Simulation summary

Task: estimate the PBEsol result for FeB2N3 (R32, rhombohedral) (no spin).
Answer: energy difference E − E(FM start) 45.58 meV per Fe atom